First-principles data

In8N7As (space group No. 8)
functional: SevenNet-l3i5 (machine-learned potential)
formation energy from the elements: 0.1 eV/atom

NbScMg2O6 (space group No. 123)
functional: SevenNet-l3i5 (machine-learned potential)
formation energy from the elements: -2.4 eV/atom

Sn4Se5Te3 (space group No. 6)
functional: MS2
remark: doubtful: it includes the strain energy of another functional's geometry
formation energy from the elements: -0.2 eV/atom

KSbSeTe, sheet
functional: MACE-MPA-0 (machine-learned potential)
formation energy from the elements: -0.6 eV/atom

platinum(IV) selenide (space group No. 205)
functional: r2SCAN+rVV10
remark: doubtful: it includes the strain energy of another functional's geometry
formation energy from the elements: -0.2 eV/atom

NiCo7Ta4 (space group No. 12)
functional: DFT-PBEsol
formation energy from the elements: -0.3 eV/atom

YInN2 (space group R-3m)
functional: PET-OMAD-S (machine-learned potential)
formation energy from the elements: -0.9 eV/atom

Sn2NiPdAg4 (space group No. 6)
functional: DFT-PBEsol
formation energy from the elements: -0.1 eV/atom

Ag5In3O4 (space group No. 8)
functional: revPBE
remark: doubtful: it includes the strain energy of another functional's geometry
formation energy from the elements: -0.2 eV/atom

HfCoLiO4 (space group No. 74)
functional: PBE+U
formation energy from the elements: -2.6 eV/atom

GeTiCSn (space group No. 25)
functional: DFT-PBEsol
remark: doubtful: it includes the strain energy of another functional's geometry
formation energy from the elements: 0.4 eV/atom

Fe2Co3PtNi6 (space group Pm)
functional: optB88-vdW
remark: doubtful: it includes the strain energy of another functional's geometry
formation energy from the elements: 0.0 eV/atom

NbTaN2 (space group No. 38), Amm2-ordered, unlike-pair fraction 58%
functional: DFT-r2SCAN
remark: doubtful: it includes the strain energy of another functional's geometry
formation energy from the elements: -1.3 eV/atom

Bi2AlGa (space group No. 8)
functional: revPBE+D3
remark: doubtful: it includes the strain energy of another functional's geometry
formation energy from the elements: 0.0 eV/atom

AlSc4N5 (space group No. 166)
functional: SCAN
remark: doubtful: it includes the strain energy of another functional's geometry
formation energy from the elements: -2.0 eV/atom

Zr2CN (space group No. 15)
functional: DFT-PBE
formation energy from the elements: -1.5 eV/atom

SnRbF3 (space group No. 221)
functional: DFT-PBE
formation energy from the elements: -2.4 eV/atom

Sn2NiAg5 (space group No. 25)
functional: revPBE
remark: doubtful: it includes the strain energy of another functional's geometry
formation energy from the elements: 0.0 eV/atom

molybdenum diboride (space group No. 194)
functional: vdW-DF
remark: doubtful: it includes the strain energy of another functional's geometry
formation energy from the elements: -0.4 eV/atom
observed: MoB2 (hexagonal, P6/mmm): formation enthalpy = -96.3 kJ/mol (298 K)

RbAgBr2 (space group P-3m1)
functional: DFT-r2SCAN
remark: doubtful: it includes the strain energy of another functional's geometry
formation energy from the elements: -1.2 eV/atom

Ni9Fe2Mn (space group No. 164)
functional: DFT-PBE
remark: doubtful: it includes the strain energy of another functional's geometry
formation energy from the elements: -0.1 eV/atom

InAl2 (space group I4/mmm)
functional: DFT-PBEsol
formation energy from the elements: 0.1 eV/atom

SnTiS4 (space group No. 156)
functional: DFT (LDA)
formation energy from the elements: -1.0 eV/atom

Bi5Al3In2 (space group No. 160)
functional: PET-OMat-S (machine-learned potential)
formation energy from the elements: 0.1 eV/atom

LiCoAl2 (space group Fm-3m)
functional: DFT-PBE
formation energy from the elements: -0.4 eV/atom

HfTaN2 (space group P4/mmm)
functional: SevenNet-0 (machine-learned potential)
formation energy from the elements: -1.4 eV/atom

PtTaS4 (space group No. 10)
functional: r2SCAN+D3(BJ)
formation energy from the elements: -0.8 eV/atom

ZnMgGe2O6 (space group No. 26)
functional: SevenNet-l3i5+D3(BJ) (machine-learned potential)
formation energy from the elements: -1.8 eV/atom

Hg4CdSeTe4 (space group No. 166)
functional: MACE-MPA-0 (machine-learned potential)
formation energy from the elements: -0.1 eV/atom

HfKPBr2 (space group No. 187)
functional: DFT-PBE
formation energy from the elements: -1.2 eV/atom

NiIr5Ti4 (space group No. 123)
functional: r2SCAN+rVV10
remark: doubtful: it includes the strain energy of another functional's geometry
formation energy from the elements: -0.8 eV/atom

NiCoGeSi (space group No. 6)
functional: DFT-PBEsol
formation energy from the elements: -0.5 eV/atom